At the PBEsol ΔSCF on r2SCAN+rVV10 geometries level, a C atom (in C3H7Cl2Si; bonded to 2 H, C and Si) of the adsorbed product of the step N-H* + Si(nPr)Cl3 → N-Si(nPr)Cl2* + HCl on β-Si₃N₄ (0001) with surface densities of 6.0 nm⁻² for NH₂ and 6.0 nm⁻² for NH (coverage 0.67 per nm²) (remark: its lab check passed, but had no case like this; the product may have lower forms) shows a C 1s BE (vs. E_vac of the adsorbate-free surface, one-point calibration to experiment) of 288.75 eV. According to DFT (r2SCAN), vacant O site near the boundary between non-crystalline HfO₂ and non-crystalline In₃GaZn₂O₈ (5.1 Å into the amorphous HfO2 from interface 1, total charge 0, reaction: the O vacancy + H2 → 2 H on its cations) (remark: one path at one site in one model; may include a change elsewhere in the stack; only H's modes are counted; not checked against measurements) has a ΔZPE of the forward barrier for H of -0.161 eV, a zero-point energy contribution to the forward reaction barrier for deuterium of -0.114 eV, a change in reverse barrier height due to zero-point energy, H case of -0.129 eV, a ZPE(transition state) − ZPE(final state) for deuterium of -0.091 eV, a ZPE correction to ΔE_rxn with ordinary hydrogen (protium) of -0.032 eV and a ZPE correction to the reaction energy (D) of -0.023 eV. At the B3LYP-D4/C-PCM level, the second transition state in the aqueous cleavage of the Sn-O bond of Sn(OH)3-OGa(OH)2(H2O) (a cluster model of an oxide of In, Ga, Zn or Sn, such as IGZO or ITO) by HF2⁻ (3 further explicit waters, etchant at 1 mol/L, a path on which the metal first binds the new group; at this point: Sn-O breaks) shows a tin–oxygen separation along the bond to the leaving group of 3.071 Å and an abs(ν_imag) of 91 cm-1. At the B2GP-PLYP-D3(BJ)//ωB97X-D3(BJ) level, the loss of Cl⁻ from OsO₂Cl₂ on gas-phase electron attachment to leave neutral OsO₂Cl (remark: not checked against measurements) shows a thermodynamic threshold energy at 0 K of -0.94 eV. At the HSE06 ΔSCF on r2SCAN geometries level, a Ga atom (with a share of the trapped electrons; neighbours O at 1.90, 1.91 and 2.06 Å; nearest metal Zn at 2.42 Å; 3.3 Å from the defect) at interstitial H (charge -1; as a hydroxyl; nearest metals Ga at 2.5 Å, Ga at 2.7 Å, In at 2.7 Å, Ga at 3.3 Å and Zn at 3.3 Å) in amorphous InGaZnO4 of low density (5.24 g/cm³) (remark: not checked against measurements; a learned potential made the glass; metals trap two of the electrons, and in HSE06 such forms are almost never as stable as charge +1; includes a lasting rearrangement of the glass; without the cell's charged background, about 0.2 eV higher per unit of positive charge) shows a Ga 2p XPS binding energy shift vs. the mean over Ga atoms in the defect-free film of -0.37 eV. At the ωB97M-V/SMD//B3LYP-D4 level, Si–O bond scission by the F⁻ ion in water for the SiH₃–OSiH₃ cluster model of hydrogen silsesquioxane (HSQ) (3 further explicit waters, etchant at 1 mol/L, associative path) (remark: this method missed its lab check; no saddle was found, so a constrained structure stands in for it) shows a relative electronic energy of TS1 (Si–F bond forming, separated reactants = 0) of -0.5 kJ/mol and an Eel(TS2, Si–O cleavage) − Eel(separated reactants) of 6.2 kJ/mol. According to r2SCAN+rVV10, the reaction Si-H* + SiMe3(NMe2) → Si-SiMe3* + HNMe2 (SiMe3(NMe2) = (dimethylamino)trimethylsilane) on H-passivated Si(100)-2×1 with each dimer atom bonded to one H (1.18 nm² cell) (remark: not checked against measurements) has a ΔE_rxn (separated reactants → adsorbed products) of -0.19 eV, an energy of the separated products relative to the separated reactants of 0.11 eV and an energy required to desorb the gaseous product of 0.29 eV. At the transition-state theory on r2SCAN+rVV10 level, bis(ethylcyclopentadienyl)ruthenium adsorbed on a full inhibitor layer of 3-hexyne (bound by hexyne → C6H9* + ½ H2; 3.3 per nm²), less one molecule per cell, on bare Mo(110) (1.54 nm² cell) (remark: not checked against measurements; with estimated vibrations) shows an activation energy of non-dissociative desorption at 250 °C (Arrhenius) of 0.61 eV, a log10 of the pre-exponential factor for molecular desorption in s⁻¹ at 250 °C of 18.2, a lg(k_des/s⁻¹), molecular desorption, T = 150 °C of 11.0 and a lg(k_des/s⁻¹), molecular desorption, T = 250 °C of 12.4. According to r2SCAN+rVV10, AlMe2Cl adsorbed on bare anatase TiO2(001) (coverage 0.78 per nm², intact) (remark: the real surface's reconstruction is left out; at best metastable, as a reacted form is lower in r2SCAN+rVV10) has a shortest bond from adsorbate C to surface Ti of 2.20 Å, a shortest bond from adsorbate Al to surface O of 1.83 Å, a largest change in Al–C bond distance upon adsorption of 0.346 Å, a largest change in Al–Cl bond distance upon adsorption of 0.182 Å and a largest change in C–H bond distance upon adsorption of 0.015 Å. At the rev-vdW-DF2 level, Ru(acac)2 adsorbed on Ru(0001) precovered with 15.7 Si per nm² (1.59 nm² cell, acac: acetylacetonate) (remark: this method missed its lab check on clean surfaces; the search may have missed a lower arrangement of the layer; it binds differently on the clean surface) shows an adsorption energy difference from the bare surface (positive if weaker) of -0.03 eV. According to r2SCAN + Boltzmann transport with a constant mean free path, B33 HfPt (r2SCAN structure, axes a < c < b) (remark: this method missed its lab check; the lattice has imaginary phonons at 295 K in one or more functionals) has an effective carrier density derived from the magnitude of the averaged Hall coefficient at 295 K of 4.56 ×10²² cm⁻³ and a Hall mobility per nanometre of carrier mean free path (T = 295 K) of 0.795 cm²/(V s). At the ωB97M-V//ωB97X-D3(BJ) level, the loss of Cl⁻ from GeCl(NH₂)₂ on gas-phase electron attachment to leave neutral Ge(NH₂)₂ (remark: not checked against measurements) shows a thermodynamic threshold energy at 0 K of -1.61 eV. At the optB88-vdW//r2SCAN+rVV10 level, the reaction MoCl5 → MoCl4* + Cl* at a full inhibitor layer of acetic acid (bound by AcOH + OH* → C2H3O2* + H2O; 4.5 per nm²), less one molecule per cell, on m-ZrO₂(1̄11) hydroxylated with 4.5 bridging OH nm⁻² (1.33 nm² cell) (remark: not checked against measurements; a higher saddle may lie on the way; an unconfirmed saddle) shows a TS energy relative to separated reactants of -0.36 eV, a surface reaction barrier starting from the adsorbed state of 0.76 eV and a shift of the transition-state energy by the inhibitor, inhibited less uninhibited surface, each at its best site of 2.36 eV. According to DFT (r2SCAN), interfacial W in the Mo(110)/Al₂O₃(0001) coincidence interface (alpha polymorph of Al₂O₃, Al-terminated) (most stable site, one solute atom per 0.77 nm², matched at 11:4 surface cells, rotated by 7.1°, Al2O3 strained by 2.4% and -3.9%) (remark: an idealized interface, with no sites tried inside the Al2O3) has a nearest Mo neighbour distance from the W solute of 2.68 Å, a net Bader charge of the W solute of -0.16 e and a V_Vor(W solute) of 15.6 Å³. At the PBEsol ΔSCF on r2SCAN geometries level, hydrogen at an interstitial site in 2H-WSe₂ (2H polytype, at the measured lattice, charge +1, atom: Se with 3 W at 2.53 to 2.55 Å, 2.6 Å from the defect) (remark: such values missed their lab check, which had only other elements) shows an EB(Se 3d) − EB(Se 3d, perfect crystal) of 0.45 eV. According to transition-state theory on ωB97M-V//r2SCAN+rVV10, the reaction O-H* + Hf(MeCp)2Me2 → O-Hf(MeCp)2Me* + CH4 (Hf(MeCp)2Me2 = dimethylbis(methylcyclopentadienyl)hafnium) at a full inhibitor layer of aniline (bound by aniline + OH* → C6H6N* + H2O; 4.2 per nm²) on OH-terminated amorphous HfO₂ (6.7 OH nm⁻²) (1.19 nm² cell, gas at 10 Pa) (remark: not checked against measurements; crowded by its periodic images; from a constrained structure, not a true saddle; one patch of a glass that a learned potential made; with estimated vibrations) has a log10[k(250 °C)/s⁻¹] for the adsorbed precursor state reacting of -37.3.